First-principles data

HSE06 run on Co5Pt6 in Immm (remark: doubtful: it relaxed to a cell whose proportions differ from the given one's by over 8%) finished: computed band gap = 0.0 eV
r²SCAN+D3(BJ) run on monoclinic Ir1 Se4 Sn1 in P2/m finished: density = 7.824 g/cm³, mean distance to the nearest neighbour = 2.522 Å, lattice constant a = 5.273 Å, lattice constant b = 3.785 Å, lattice constant c = 6.665 Å, β of the conventional cell = 90.79 °
PBEsol+DMFT run on tetragonal In2 Ta3 V3 in I4mm finished: computed band gap = 0.0 eV
r²SCAN0 run on trigonal Br6 Mg1 Sb1 Tl1 in P-31c finished: computed band gap = 4.2 eV
PET-MAD-S 1.6+D3(BJ) (machine-learned potential) run on orthorhombic Al3 As2 Ga1 P1 Sb1 in Amm2 finished: volume = 23 Å³/atom
r²SCAN run on Mn2CoSi3 in Cmmm, +3% uniaxial strain along [100] finished: largest spin moment on one atom = 2.239 μB, uniaxial stress, positive in tension = 7.364 GPa
r²SCAN+rVV10 run on trigonal Cr1 Se2 Te4 W2 in P3m1, spins alternating (0001) planes finished: net moment = 0.0 μB/atom
HSE06 run on PbTiAs2O8 in C2/m, +4.5% biaxial strain in the (010) plane (remark: doubtful) finished: hole mass (harmonic mean over directions) = 2.165 m_e
r²SCAN run on rhombohedral Au1 Pd2 Ta1 in R-3m finished: bulk modulus = 173 GPa
PBEsol+DMFT run on VC in Cmcm finished: largest lasting moment of a d shell in the paramagnet = 0.115 μB, largest instantaneous moment of a d shell = 1.752 μB, mass enhancement of the quasiparticles = 1.174
WC run on Li2MgSnTe4 in I-4 finished: shear modulus (Hill average) = 8.62 GPa, Young's modulus (Hill average) = 23.24 GPa, elastic constant C11 = 31.97 GPa, elastic constant C12 = 19.62 GPa, elastic constant C13 = 23.18 GPa
PBEsol run on orthorhombic La1 Rh1 Si2 in Cmcm finished: volume = 19 Å³/atom
r²SCAN run on monoclinic Al1 Ga3 In1 Sb5 in Cm, +1.5% uniaxial strain along [1-100] finished: lattice constant a = 7.741 Å, lattice constant b = 4.386 Å, lattice constant c = 18.15 Å, density = 5.230 g/cm³, mean distance to the nearest neighbour = 2.676 Å, shortest distance from In to its first shell of neighbours = 2.771 Å
PBEsol run on AgYTe2 in I-42d finished: lowest optical phonon at the zone centre (negative if imaginary) = 21.49 cm⁻¹, mean electronic relative permittivity = 7.676, long-wavelength refractive index (mean over directions) = 2.771
r²SCAN run on monoclinic Ir1 Mn1 O4 in P2/m, +2% biaxial strain in the (100) plane, other dimensions held (remark: doubtful) finished: net moment = 0.3 μB/atom
HSE06 run on monoclinic In1 K1 P2 S7 in C2, at 2 GPa finished: computed band gap = 3.2 eV